DFT results

compound & symmetry & system & theory & remark & result \\
\hline
amorphous oxide with a metal composition of In:Ga:Zn = 4:1:1 & - & Zn atom (bonded to 4 O at 1.89 to 2.06 Å), pristine, quenched model 1 & r2SCAN meta-GGA & such values missed their lab check; a learned potential made the glass; the sign means little, as η is near 1 & C_Q(⁶⁷Zn) -20.4 MHz; EFG asymmetry parameter η 0.99 \\
gas-phase dissociation AlMe2(OCH2CF3) → AlMe(OCH2CF3) + CH3 & - & - & ωB97M-V//ωB97X-D3(BJ) & not checked against measurements & dissociation energy at 0 K 3.67 eV \\
a-InGaZnO$_4$ (low density, 5.53 g/cc) & - & Zn atom (with a share of the trapped electrons; neighbours O at 1.96 and 2.01 Å; nearest metal Ga at 2.51 Å; 1.53 Å from the defect) at an O vacancy (charge 0; the missing O was bonded to 1 In, 2 Ga and 1 Zn; nearest metals Zn at 1.5 Å, Ga at 1.7 Å, Ga at 2.3 Å, In at 2.4 Å and Ga at 3.7 Å) & LAK ΔSCF on r²SCAN geometries & not checked against measurements; a learned potential made the glass & core-electron binding energy shift ΔCEBE of Zn 2p from the Zn mean in the defect-free film 0.18 eV \\
CH$_3$CCHCCH$_2$ on Ni/Si-terminated NiSi(111) & - & - & rev-vdW-DF2 & - & adsorbate net charge from Bader charge analysis -2.06 e; ΔΦ (after minus before adsorption) at one adsorbate per 1.16 nm² -0.63 eV; ω$_{max}$ of the adsorbate (harmonic) 2982 cm⁻¹ \\
amorphous oxide with a metal composition of In:Ga:Zn = 2:2:1 & - & O atom (bonded to 1 In and 2 Ga at 1.86 to 2.18 Å), pristine, quenched model 6 & r2SCAN meta-GGA & such values missed their lab check; a learned potential made the glass; the sign means little, as η is near 1 & ¹⁷O C_Q 3.63 MHz; EFG asymmetry parameter η 0.90 \\
a single W adatom on W(110) under 3% of biaxial tension & - & - & RPBE & not checked against measurements & E$_d$ (hopping, easiest direction) 0.964 eV \\
•Si≡(Ge,O,Si) dangling bond near the interface of the HfO$_2$/SiO$_2$/Si$_{0.75}$Ge$_{0.25}$(001) stack with the Si$_{0.75}$Ge$_{0.25}$ strained to Si & - & 0.6 Å into the Si0.75Ge0.25 from interface 1, the upper (001) face of Si0.75Ge0.25 against SiO2, total charge 0, reaction: Si• + H2 → Si-H + H & HISS + transition-state theory with a kT/h prefactor & one path at one site in one model; the released atom ends up bonded, not free; the same calculation in HSE06 missed its lab check & log10 of the forward rate constant (s⁻¹) from the ZPE-corrected barrier at 125 °C 1.2; log10 of the forward rate constant (s⁻¹) from the ZPE-corrected barrier at 400 °C 6.2; base-10 logarithm of the reverse rate constant (s⁻¹) including zero-point energy at 125 °C 2.0; base-10 logarithm of the reverse rate constant (s⁻¹) including zero-point energy at 400 °C 6.7 \\
CoSi & P213 & Co on Si's site paired with one Si vacancy & r2SCAN meta-GGA & this method missed its lab check on diffusion in compounds; uses lower magnetic states in which it wasn't relaxed & activation barrier for hopping 1.11 eV; activation energy for diffusion (formation + migration), stoichiometric crystal at 300 °C 3.38 eV \\
perovskite cell of 4 SrTiO$_3$ units with 1 of its titanium atoms replaced by hafnium & - & (110) epitaxial film at a biaxial misfit strain of -2%, P1 phase, pseudocubic axes chosen so that a ≤ b & GGA-PBEsol & not checked against measurements; for one orientation of the dopants; omits the quantum motion that keeps real SrTiO3 non-polar; includes local shifts around the defects & site-averaged Ti polar displacement δ$_a$ 0.059 angstrom; average Ti polar off-centering along b 0.056 angstrom; average c-axis polar displacement of titanium atoms 0.016 angstrom \\
H-covered Si(111) (one H on each first-layer Si) after incorporating 1.7 HCl units per nm² of surface & - & recoil ejection of SiH2 from the surface, COM kick to SiH$_2$ along the outward normal, E$_{recoil}$ = 6.658 eV, 2 Si-Si bonds to slab, group's Si at depth 0.93 Å from topmost atom, A$_{cell}$ = 1.15 nm², T = 0 K, one run & r²SCAN molecular dynamics & - & vertical displacement of SiH$_2$ at 8.31 fs 0.53 angstrom; vertical displacement of SiH$_2$ at 17.41 fs 1.05 angstrom; vertical displacement of SiH$_2$ at 27.21 fs 1.51 angstrom; vertical displacement of SiH$_2$ at 41.74 fs 2.00 angstrom; vertical displacement of SiH$_2$ at 64.78 fs 2.54 angstrom \\
beryllium–sodium neutral-atom pair in isolation & - & spin-polarized (unrestricted), lowest state found & scalar-relativistic r²SCAN & - & net number of unpaired spins at a separation of 0.6 Å 1; net number of unpaired spins at a separation of 0.7 Å 1; net number of unpaired spins at a separation of 0.8 Å 1; net number of unpaired spins at a separation of 0.9 Å 1; net number of unpaired spins at a separation of 1 Å 1; net number of unpaired spins at a separation of 1.1 Å 1 \\
gaseous [CuI]2 & - & name: copper monoiodide dimer & ωB97M-V//ωB97X-D3(BJ) & not checked against measurements; probably a little low, as the bonds to iodine come out too short & vertical electron affinity (VEA) 0.44 eV; vertical detachment energy of the rearranged anion 2.22 eV \\